Computed values

Within GW (G₀W₀@PBE), In2PCl [P-6m2] is found to have a calculated band gap of 1.1 eV.

SnSiO4 [P2] was studied in HSE03, where its calculated band gap equals 4.2 eV.

W2Mo2SSe7 [Cm] was studied in GFN1-xTB (tight binding), where its calculated band gap equals 1.2 eV.

CuGaSSe [P3m1] was studied in DFT-PBEsol, where its calculated band gap equals 0.0 eV. In the lab, CuGaSSe (I-42d) shows an optical gap of 1.92 eV (absorption).

ZrSi5N8 [Pm] was studied in DFT-PBE, where its calculated band gap equals 2.6 eV.

ScInAl2O6 (scandium indium aluminum oxide) [R3] was studied in DFT-HSE06, where its calculated band gap equals 5.2 eV.

GaIn3N4 (gallium indium nitride) [P3m1] was studied in HSEsol, where its calculated band gap equals 0.8 eV.

Within SCAN, Sn2GeSiO8 [Cmmm] (+3% biaxial strain in the (001) plane) is found to have a calculated band gap of 1.3 eV.

Within HSEsol, WO3 (tungsten trioxide) [Pm-3m] (under biaxial strain of -0.8% in the (110) plane) is found to have a calculated band gap of 1.6 eV. When unstrained WO3 (P21/c) is measured, the band gap is 2.7 eV (indirect).

NbH (niobium monohydride) [I4/mmm] (under biaxial strain of -0.75% in the (001) plane) was studied in DFT-r2SCAN, where its calculated band gap equals 0.0 eV.

Within DFT-r2SCAN, HgZnS2 (mercury zinc sulfide) [P3m1] is found to have a calculated band gap of 0.9 eV.

Within PBE0, Al3PAs2 [P3m1] is found to have a calculated band gap of 2.8 eV.

LaScAl2O6 (lanthanum scandium aluminum oxide) [Imm2] (+4.5% biaxial (010) strain at constant perpendicular cell length) was studied in DFT-PBEsol, where its calculated band gap equals 3.6 eV.

Bi2S3 (bismuth sulfide) [R-3m] was studied in GW (G₀W₀@PBE), where its calculated band gap equals 0.9 eV. In experiments on Bi2S3 (Pnma), the band gap is 1.3 eV (298 K).

Within HSE06@PBE, ZnSiO3 [R32] (+4.5% uniaxial strain along [11-20]) is found to have a calculated band gap of 5.0 eV.

Within revPBE, SnPbSi (tin lead silicide) [P3m1] is found to have a calculated band gap of 0.0 eV.

Ir2Cl3Br3 [Pm] was studied in HSE03, where its calculated band gap equals 2.3 eV.

wurtzite aluminum antimonide (sheared by +2.25% between the [11-20] and [0001] axes) was studied in HSE06@PBE, where its calculated band gap equals 1.6 eV. Experimentally, unstrained AlSb (F-43m) has a band gap of 1.63 eV (300 K).

Within DFT-r2SCAN, PtCu [Amm2] is found to have a calculated band gap of 0.0 eV.

A two-dimensional structure of Sn3MgO4 (tin magnesium oxide) was studied in DFT-HSE06, where its calculated band gap equals 3.5 eV.

Within HSE06@PBE, B6N5P [Cm] (under biaxial strain of +1% in the (010) plane) is found to have a calculated band gap of 2.2 eV.

Within DFT-HSE06, GeSiP2 [P3m1] (at a pressure of 0.5 GPa) is found to have a calculated band gap of 1.4 eV.

Within PBE0@PBE, Mg2Cd3Zn3O8 (magnesium cadmium zinc oxide) [P3m1] (uniaxial strain ε = -1.2% along [0001]) is found to have a calculated band gap of 2.4 eV.

Within DFT-PBEsol, Au2PdSn intermetallic [C2/m] (at a pressure of 0.5 GPa) is found to have a calculated band gap of 0.0 eV.

Within HSE06@PBE, Ga5InN6 (gallium indium nitride) [Cm] is found to have a calculated band gap of 2.4 eV.

Within DFT-PBE, PbSi2Ge3 [C222] (under biaxial strain of -1.5% in the (010) plane) is found to have a calculated band gap of 0.0 eV.

Ag3Cd intermetallic [P6_3/mmc] was studied in DFT-PBE, where its calculated band gap equals 0.0 eV.

InScN2 (indium scandium nitride) [P3m1] (uniaxial strain ε = +2% along [1-100]) was studied in PBE0, where its calculated band gap equals 3.1 eV.

Within AM05, BaSrZr2O6 [Pmm2] is found to have a calculated band gap of 3.2 eV.

Within GW (G₀W₀@PBE), MgI2 (magnesium iodide) [R-3m] is found to have a calculated band gap of 4.9 eV.

Sc2TeSe [P3m1] was studied in DFT (LDA), where its calculated band gap equals 0.0 eV.

Within rSCAN, AlBN2 [Cm] is found to have a calculated band gap of 2.7 eV.